First-principles data

Calculations on a W atom (in F5W; bonded to 5 F, and to N of the surface) of the adsorbed product of the step WF6 → WF5* + F* on pristine GaN (101̄0) facet (at a coverage of 1.01/nm²) with r2SCAN on r2SCAN+rVV10 geometries (remark: the product may have lower forms; less sure, as electrons probably drifted into a level that the hole pulls down) yield a Bader charge of W (with the core hole, counting its charge) of 2.94 e and an adsorbate's gain of Bader electrons with the core hole (which overstates the charge transfer) of 0.80.
Calculations on an isolated Co adatom on Ti(0001) under 1.5% biaxial compressive strain with r2SCAN+rVV10 (remark: this method missed its lab check on metal adatoms; functionals disagree on its spin) yield an adsorption energy from the free atom (negative if bound) of -4.188 eV.
With r2SCAN+rVV10//rev-vdW-DF2, we obtain for the reaction HCOOH* → HCO* + OH* on Rh(111) precovered with 1.9 (EtCp) per nm² (1.57 nm² surface supercell) (remark: the same calculation in rev-vdW-DF2 missed its lab check on clean surfaces' barriers; any barrier to entering the layer is left out; the slab's lower magnetic state isn't used) an energy of the transition state relative to the gas-phase reactant of -0.48 eV.
Calculations on an ordered monolayer of the phosphonic acid C6H6F9O3P (R-PO(OH)2 → RPO3H* + H*, R = 1H,1H,2H,2H-perfluorohexyl, H* on a surface anion) on clean monoclinic HfO₂(001) (2-molecule cell, 2.53 molecules/nm²) with BEEF-vdW on rev-vdW-DF2 geometries (remark: not checked against measurements; the surface may rebuild to a lower form; protons moved, so the layer isn't quite the equation's product; includes a rearrangement of the surface) yield a reaction energy per molecule (from the uncoated surface and the gas, negative if favourable) of -3.36 eV.
Calculations on a surface Al atom (bonded to 5 O; 2.5 Å below the adsorbate-free surface's top heavy atom) beside intact adsorbed RuCp2 on clean a-Al₂O₃ slab (at a coverage of 0.90/nm²) with r2SCAN on r2SCAN+rVV10 geometries (remark: one small patch, and a learned potential made the glass; a bond of the surface opens) yield a Bader charge of Al (ground state) of 2.50 e and a Bader charge of Al (with the core hole, counting its charge) of 2.95 e.
Calculations on Mg replacing Nb in Nb₂N (diniobium nitride) (P3̄1m, No. 162) with DFT (r2SCAN) (remark: not checked against measurements) yield a solution energy (against bulk Mg and bulk Nb) of 1.14 eV.
Calculations on the reaction O-InMe(dmp)* + H2O → O-In(OH)(dmp)* + CH4 (co-reactant's ligand exchange; following O-H* + InMe2(dmp) → O-InMe(dmp)* + CH4; the grafted In is bonded to one O and one OH of the surface; dmp = 3-dimethylaminopropyl) on hydroxylated bixbyite In2O3(111), with 3.4 bridging OH per nm² (1.78 nm² cell) with r2SCAN+rVV10 yield a length of the new In-O bond in the product of 2.06 Å and a length of the new H-O bond in the product of 0.96 Å.
With hybrid DFT (HSE06), we obtain for a vacancy–Al defect pair (Vac_O–Al_Ge) in rutile germania (charge 0, spin 1/2, about C2v symmetry, nucleus: Ge with 6 O at 1.87 to 1.91 Å, 3.42 Å from the atom with the most spin, mean of 4 alike) (remark: this charge is never the stable one) a quadrupole coupling eQVzz/h of ⁷³Ge of 16.1 MHz, a field-gradient asymmetry η of 0.35, a net spin on the atom (in its Voronoi cell) of 0.005 electrons, a net s spin on the atom (in its PAW sphere) of 0.003 electrons, a net p spin on the atom (in its PAW sphere) of 0.002 electrons and a net d spin on the atom (in its PAW sphere) of 0.001 electrons.
Calculations on a vacancy–Si defect pair (Vac_B–Si_B) in c-boron nitride (charge +1, spin 3/2, about Cs symmetry, nucleus: B with 4 N at 1.53 to 1.58 Å, 3.1 Å from the atom with the most spin, mean of 4 alike) with hybrid DFT (HSE06) yield a quadrupole coupling eQVzz/h of ¹¹B of 0.26 MHz, a field-gradient asymmetry η of 0.53, a net spin on the atom (in its Voronoi cell) of -0.006 electrons, a net s spin on the atom (in its PAW sphere) of -0.004 electrons and a net p spin on the atom (in its PAW sphere) of -0.012 electrons.
With r2SCAN+rVV10, we obtain for a shorted capacitor of polar (Pca21) ZrO2 (001) between Ti-ended TiN(111) electrodes (8 cation planes thick, rock-salt TiN strained to fit the film, abrupt single-domain model, polarization counted from cubic fluorite, with 1/2 H added for each outermost cation at its top interface, polarized toward the top interface, at the interface that the polarization points toward) (remark: not checked against measurements; the film reconstructed here) a distance from the film's outermost cations to the electrode's first plane of 2.63 Å, a buckling of the electrode's first plane of 0.34 Å, a Bader charge of the nearer half of the electrode of 7.61 e/nm², a mean Bader charge of the film's outermost H of -0.78 e, a mean Bader charge of the film's outermost O of -1.42 e and a greatest height of the film's H beyond its outermost cations of 1.71 Å.
With DFT (LDA), we obtain for Zn-substituted BeO in the zinc blende structure, with a Zn cation site fraction of 8.33% (relaxed lattice parameters and positions (zero stress), one Be₄₄Zn₄O₄₈ SQS, no configurational averaging) (remark: not checked against measurements) a lattice constant a of 3.823 Å.
Calculations on a Fe–C defect pair (Feᵢ–C_Si) in c-silicon (net spin moment: 3 μB for charge +1, 2 μB for charge 0, metastable defect configuration for charge +1) with hybrid DFT (HSE06) (remark: the pair isn't bound at some charges; such values missed their lab check) yield an emission width at 0 K (electron capture at charge +1) of 0.12 eV and an emission width at 0 K (hole capture at charge 0) of 0.13 eV.
With hybrid DFT (HSE06), we obtain for Nb replacing In in ordered In₀.₂₅Al₀.₇₅P (P4̄3m, No. 215) (ordered phase of the alloy) (remark: a charge may not be stable) a lowest stable charge of -1 e.
Calculations on a La–Al defect pair (La_Hf–Al_Hf) in ordered Hf₀.₅Zr₀.₅O₂ (Pc, No. 7) (ordered alloy, ground-state structure in each charge state) with DD-r2SCAN (remark: not checked against measurements) yield a relaxation volume (charge -2, Fermi level at the valence band top) of 10.0 Å³, a relaxation volume (charge -2, Fermi level at the conduction band bottom) of 5.7 Å³, a slope of the formation energy with tensile biaxial strain in the (001) plane (charge -2, Fermi level at the valence band top) of -164 meV/% and a slope of the formation energy with tensile strain under uniaxial stress along [100] (charge -2, Fermi level at the valence band top) of -4 meV/%.
With r2SCAN+rVV10, we obtain for a regular As-As bond near the interface of Al2O3 on As-terminated GaAs(001) (1.0 Å into the GaAs from interface 1, the upper As-terminated (001) face of GaAs against Al2O3, total charge 0, reaction: among the atoms of As-As + HF, a step that breaks As-H and forms As-H) (remark: one path at one site in one model; not checked against measurements) an energy of the initial state relative to the neutral site alone and HF in the gas of -2.29 eV and an energy of the final state relative to the neutral site alone and HF in the gas of -1.69 eV.
With DFT (r2SCAN), we obtain for a Ga atom (neighbours O at 1.84, 1.92, 1.95 and 2.11 Å; H at 1.66 Å; nearest metal Ga at 2.86 Å; 1.66 Å from the defect) at interstitial H (charge -1; as H on metal; nearest metals Ga at 1.7 Å, Zn at 1.9 Å, Ga at 2.5 Å, Ga at 2.6 Å and Ga at 3.2 Å) in amorphous indium gallium zinc oxide with an atomic ratio of In:Ga:Zn = 1:4:1 (remark: not checked against measurements; a learned potential made the glass; usually not the lowest form at this charge; without the cell's charged background, about 0.2 eV higher per unit of positive charge; with the core hole its sign may differ) an initial-state Ga 1s binding-energy shift (relative to its element's mean in the defect-free film) of -0.32 eV and an initial-state Ga 1s binding-energy shift (relative to the same atom without the defect) of -0.09 eV.
With DFT (r2SCAN), we obtain for an O atom (bonded to 1 Ga and 3 Zn; 2.68 Å from the defect) at an O vacancy holding one H (charge +1; as H on metal; the missing O was bonded to 2 Ga and 1 Zn; nearest metals Ga at 1.6 Å, Ga at 2.0 Å, Zn at 2.5 Å, Zn at 3.1 Å and Zn at 3.3 Å) in amorphous Ga-Zn mixed oxide with a molar Ga-to-Zn ratio of 1:1 (remark: such values missed their lab check; a learned potential made the glass; the sign means little, as η is near 1) a quadrupole coupling C_Q of ¹⁷O of 2.51 MHz and a field-gradient asymmetry η of 0.97.
Calculations on a H–C defect pair (Hᵢ–C_Ge) in diamond-cubic germanium (at the measured lattice, charge 0, spin 1/2, about C3v symmetry, nucleus: Ge with 4 Ge at 2.44 to 2.45 Å, 7.74 Å from the atom with the most spin, mean of 3 alike) with r2SCAN on HSE06 geometries (remark: the isotropic part lacks core polarization) yield an isotropic ⁷³Ge hyperfine coupling a of -4.47 MHz and an axial ⁷³Ge hyperfine coupling b (A∥ = a + 2b) of -0.46 MHz.
Calculations on the aqueous cleavage of the Si-O bond of SiF-O at a corner of the cube Si8O12, whose other corners bear H (a cluster model of SiO2) by HF with H3O⁺ (microsolvated by 3 additional H2O, c(preassociated etchant) = 1 mol/L, associative path) with ωB97M-V/SMD//B3LYP-D4 (remark: this method missed its lab check) yield a Gibbs energy barrier at 25 °C (largest rise from the reactants or any minimum reached first) of 75.7 kJ/mol and a log10 of the Eyring rate per bond in s⁻¹ (25 °C, 1 mol/L of preassociated etchant) of -0.5.
With DFT-PBEsol, we obtain for polar o-Hf₀.₅Zr₀.₅O₂ with 6.25% of the cations replaced by Tm and 1.56% of the O sites left vacant as compensation (no applied stress, random alloy modelled by one Hf₁₅Zr₁₅Tm₂O₆₃ SQS, single-domain, axis convention: 1 the longest axis, 3 parallel to P on the fluorite-referenced branch) (remark: not checked against measurements) a piezoelectric constant d33 of -2.1 pm/V, a piezoelectric constant d31 of -1.6 pm/V, a piezoelectric constant d32 of -2.6 pm/V, a piezoelectric constant d15 of -2.3 pm/V, a piezoelectric constant d24 of 8.6 pm/V and a piezoelectric constant d33,f of a clamped film (along c) of -3.54 pm/V.
With r2SCAN+rVV10, we obtain for the band of the bend of OH bonded to two Zn (one mode per cell) at the reacting site after the step O-H* + O-SiH3* → (O)2SiH2* + H2 (earlier: SiH3(NiPr2) binds at O-H and loses NiPr2 as HNiPr2) on amorphous InGaZnO₄ surface with 6.9 OH groups per nm² (1.2 nm² supercell) (remark: one small patch, and a learned potential made the glass; the product may have lower forms) a share of the named motion in the band of 73 %.
With DFT (r2SCAN), we obtain for a Ga atom (bonded to 4 O; 2.95 Å from the defect) (the higher in coupling of 2 such) at an O vacancy (charge +2; the missing O was bonded to 1 In and 2 Ga; nearest metals Ga at 1.7 Å, In at 2.3 Å, Ga at 2.9 Å, Ga at 3.0 Å and In at 3.5 Å) in amorphous indium gallium zinc oxide with an atomic ratio of In:Ga:Zn = 3:2:1 (remark: such values missed their lab check; a learned potential made the glass) a quadrupole coupling C_Q of ⁷¹Ga of 20.1 MHz and a field-gradient asymmetry η of 0.50.
With DFT-PBEsol, we obtain for the band of the Si-O stretch of O bonded to Hf and Si (mixed with the Hf-O stretch of O bonded to Hf and Si; one mode per cell) at the reacting site after the step O-HfCl3* + tBuOH → O-HfCl2(OtBu)* + HCl (earlier: HfCl4 binds at O-H and loses Cl as HCl) on low-cristobalite SiO₂(101) (single-silanol coverage: 4.9 nm⁻²) (1.6 nm² supercell) (remark: not checked against measurements; the product may have lower forms) an infrared intensity (per cell, field normal to the surface) of 120 km/mol.
With DD-RSH-CAM, we obtain for Co on Sb's site in BiSbTe3 (P2/m) (an ordered alloy) (remark: this charge state isn't settled) a distance from the Co atom to its nearest neighbour, Te (charge -1) of 2.84 Å and a displacement of the Co atom from the lattice site (charge -1) of 0.08 Å.
Calculations on the reaction of SiCl(CH₃)(OH)₂ with H₂O to form SiCl(OH)₃ and CH₄ in the gas phase with transition-state theory with Eckart tunneling on ωB97M-V//ωB97X-D3(BJ) (remark: this method missed its lab check on rates; a lower saddle may exist) yield a log10 of the rate constant in cm³ molecule⁻¹ s⁻¹ (100 °C, high-pressure limit) of -36.8, a log10 of the rate constant in cm³ molecule⁻¹ s⁻¹ (200 °C, high-pressure limit) of -32.3, a log10 of the rate constant in cm³ molecule⁻¹ s⁻¹ (300 °C, high-pressure limit) of -29.3 and a log10 of the rate constant in cm³ molecule⁻¹ s⁻¹ (400 °C, high-pressure limit) of -27.1.
With r2SCAN+rVV10, we obtain for the etch step (*NH)2(*O)Si(OH) + HF(g) → (*NH)2SiF(OH) + *OH (HF breaking the Si-O back bond) on amorphous Si₂N₂O with NH₂, OH and NH surface densities of 1.7, 3.4 and 3.4 nm⁻², respectively (at the silicon atom that originally has 1.62 and 1.66 Å Si-O bonds and 1.70 and 1.73 Å Si-N bonds, losing the 1.66 Å bond, 1.18 nm² per cell) (remark: one patch of a glass that a learned potential made; one site of one small amorphous model; the surface is metastable, as it has a lower form) a highest occupied level of the slab (before the step, relative to vacuum) of -5.58 eV, a lowest unoccupied level of the slab (before the step, relative to vacuum) of -1.14 eV, a change in the cell's outward dipole (at the transition state, from the surface before the step) of -0.08 e Å and a Hirshfeld charge of the reacting O atom (at the transition state) of -0.17 e.
With DFT (r2SCAN), we obtain for an O atom (of a hydroxyl; neighbours In at 2.14 Å (which has 5 O), In at 2.15 Å (6 O); H at 1.000 Å; 1.0 Å from the defect) at interstitial H (charge -1; as a hydroxyl; nearest metals In at 2.6 Å, In at 2.7 Å, In at 2.7 Å, In at 3.0 Å and In at 3.1 Å) in amorphous In-Zn mixed oxide with a molar In-to-Zn ratio of 5:1 (remark: such values missed their lab check; a learned potential made the glass; it may ionize in a larger cell; metals trap two of the electrons, and in HSE06 such forms are almost never as stable as charge +1; includes a lasting rearrangement of the glass) a quadrupole coupling C_Q of ¹⁷O of 5.49 MHz and a field-gradient asymmetry η of 0.48.
With r2SCAN + transition-state theory with a kT/h prefactor, we obtain for a near-interface dangling-bond defect on a C atom bonded to three Si atoms, in SiO₂ on the polar (0001)/(000-1) surfaces of 4H-SiC (0.8 Å into the 4H-SiC from interface 2, the C face, (000-1), of 4H-SiC against SiO2, total charge +1, reaction: among the atoms of C-H + H in a bond of the channel, a step that breaks C-H and Si-H and forms C-H and C-Si) (remark: one path at one site in one model; a more direct path may be much lower; the same calculation in HSE06 missed its lab check) a log10 of the zero-point-corrected forward rate per second (at 125 °C) of 3.5 and a log10 of the zero-point-corrected forward rate per second (at 400 °C) of 7.6.
With PW6B95-D3(BJ)//ωB97X-D3(BJ), we obtain for the reactant complex of the gas-phase oxidative addition Rh(hfac)(CO) + CH3CH2I → Rh(C2H5)(hfac)I(CO) (singlet; hfac: hexafluoroacetylacetonate) (remark: not checked against measurements) an enthalpy at 298 K relative to the separated reactants of -131.3 kJ/mol.
With LAK on r2SCAN geometries, we obtain for an O atom (bonded to 3 In at 2.06 to 2.08 Å) in amorphous In-Ga mixed oxide with a molar In-to-Ga ratio of 2:1 (pristine structure from quench run 7) (remark: such values missed their lab check; a learned potential made the glass) a quadrupole coupling C_Q of ¹⁷O of 5.25 MHz.
With r2SCAN ΔSCF, we obtain for a F–Al defect pair (F_O–Al_Ti) in rutile titania (charge 0, atom: Al with 5 O at 1.87 to 1.94 Å and 1 F at 1.91 Å, part of the defect) (remark: such values missed their lab check, which had only other elements) a core-level Al 2p binding-energy shift (relative to Al on Ti's site at charge -1) of 0.23 eV, an initial-state part of the Al 2p shift (relative to Al on Ti's site at charge -1) of 0.16 eV and a final-state (screening) part of the Al 2p shift (relative to Al on Ti's site at charge -1) of 0.07 eV.
With B3LYP-D4/C-PCM, we obtain for the third transition state in the aqueous cleavage of the Ge-O bond of Ge(OH)F2-OSiH3 (a cluster model of SiGe's oxide) by HF with H3O⁺ (3 further explicit waters, etchant at 1 mol/L, its parts already together, associative path; at this point: 2 H transfers) a Ge-O distance (bond to the leaving group) of 1.916 Å and a magnitude of the imaginary frequency of 295 cm-1.